compound, case, theory, remark, result
clean Mo(110), "band of the rock of CH3 bonded to C (the 2nd highest in wavenumber of 3 such; one mode per cell) at the reacting site after the step AlMe2(OiPr) → AlMe(OiPr)* + Me*, slab model with a cell area of 1.1 nm²", rev-vdW-DF2, such values missed their lab check in r2SCAN+rVV10; the product may have lower forms, harmonic wavenumber 1075 cm-1
"SiO2(101) (α-cristobalite, 4.9 single silanols/nm²)", "band of the torsion of OH bonded to Si (2 modes per cell) at the reacting site before the step Zr-O-H* + HfCl4 → Zr-O-HfCl3* + HCl (earlier: ZrCl4 binds at O-H and loses Cl as HCl, then H2O replaces the grafted group's Cl with OH, releasing HCl (three times)), slab model with a cell area of 1.6 nm²", GGA-PBEsol, such values missed their lab check in r2SCAN+rVV10, harmonic wavenumber (intensity-weighted mean) 862 cm-1
β-phase Si3N4 (0001) surface with areal densities of 6.0 NH2/nm² and 6.0 NH/nm², "band of the Si-C stretch of CH3 bonded to Si (mixed with the skeletal bend at Si bonded to C and three N; symmetric Si-N stretch of NH bonded to two Si; the higher in wavenumber of 2 such; one mode per cell) at the reacting site after the step N-H* + SiMe2(NMe2)2 → N-SiMe(NMe2)2* + CH4, slab model with a cell area of 1.5 nm²", GGA-PBEsol, such values missed their lab check in r2SCAN+rVV10; the product may have lower forms, harmonic wavenumber 737 cm-1
bare Ru(0001), "band of the C-C stretch of CH bonded to two C and two Ru (mixed with the bend of CH bonded to two C and Ru; the higher in wavenumber of 2 such; one mode per cell) at the reacting site after the step RuCp2 → C10H9Ru* + H* (RuCp2 dissociates at a C-H bond of a ring), 1.0 nm² cell", r2SCAN+rVV10, such values missed their lab check in r2SCAN+rVV10; the product may have lower forms, harmonic wavenumber 1001 cm-1